Computed values

formula  space group  system  functional  result
La2Ni3CuAs4  P-4m2  -  r2SCAN meta-GGA  Cu quadrupolar coupling magnitude 4.01 MHz; highest-frequency Cu NQR line 2.01 MHz
InCu5Ba  I-4m2  -  r2SCAN meta-GGA  ε_2^inter(0.5 eV) 96; ε_2^inter(0.75 eV) 60; ε_2^inter(1 eV) 35; ε_2^inter(1.25 eV) 28; ε_2^inter(1.5 eV) 27; ε_2^inter(2 eV) 11
Ga3RuCa3Ge2  P-62m  -  r2SCAN meta-GGA  EFG V_zz (Ca) 1.21 ×10²¹ V/m²; η_Q(Ca) 0.66; Ca quadrupolar coupling magnitude 1.19 MHz; highest-frequency Ca NQR line 0.244 MHz; EFG V_zz (Ru) -11.6 ×10²¹ V/m²; η_Q(Ru) 0.00
Cu2TiV3P6O24  P1  -  HSE06 hybrid DFT  computed minimum direct band gap 0.53 eV
C26H28Cl2N4O2RuS2  C2  99Ru Mössbauer spectroscopy  r²SCAN+rVV10  δ_IS (Ru, rel. to Ru metal) -0.37 mm/s; quadrupolar coupling constant at the Ru nucleus -0.47 mm/s; EFG V_zz (Ru) -6.12 ×10²¹ V/m²; η_Q(Ru) 0.19
V4HgCl8  C2/m  -  r²SCAN+U shifted to the HSE06 gap  photon energy at which the direct absorption coefficient reaches 1 μm⁻¹ 3.37 eV; computed energy difference ΔE (absorption onset minus band gap) 0.16 eV; photon energy at which the direct absorption coefficient reaches 10 μm⁻¹ 4.18 eV; α at 589 nm (direct transitions only) 0.00 per μm; ideal solar cell efficiency for a 0.5 μm thick absorber with direct absorption only 1.7 %
CuCa2GeSi2  Fmmm  -  r2SCAN meta-GGA  ε_2^inter(0.5 eV) 13; ε_2^inter(0.75 eV) 15; ε_2^inter(1 eV) 18; ε_2^inter(1.25 eV) 9.3; ε_2^inter(1.5 eV) 8.0; ε_2^inter(2 eV) 14
AuYSr  P4/nmm  -  r2SCAN meta-GGA  width of the hyperbolic region 0.00 eV; average interband dielectric loss factor ε″ over the 800–2500 nm band 18
SnTi12Sb3  Pmmm  121Sb Mössbauer spectroscopy  r2SCAN meta-GGA  mean isomer shift δ with respect to InSb 2.92 mm/s
NaGdN4H8  C2/c  -  r2SCAN meta-GGA  mean atoms-in-molecules (AIM) basin volume for Na 9.1 Å^3; mean atoms-in-molecules (AIM) basin volume for Gd 15.7 Å^3; mean atoms-in-molecules (AIM) basin volume for N 19.0 Å^3; mean atoms-in-molecules (AIM) basin volume for H 4.7 Å^3
GaZn3Ir2Ba2  Cm  -  r2SCAN meta-GGA  ε_2^inter(0.5 eV) 52; ε_2^inter(0.75 eV) 32; ε_2^inter(1 eV) 27; ε_2^inter(1.25 eV) 23; ε_2^inter(1.5 eV) 23; ε_2^inter(2 eV) 15
Pt3PdNb2  Pmm2  -  r2SCAN meta-GGA  4d-projected electron count per Nb site in the occupied bands 4.1; Nb 4d-band center vs. E_F (occupied states) -2.85 eV; 4d-projected electron count per Pd site in the occupied bands 9.2; Pd 4d-band center vs. E_F (occupied states) -3.40 eV; 5d-projected electron count per Pt site in the occupied bands 8.9; Pt 5d-band center vs. E_F (occupied states) -3.76 eV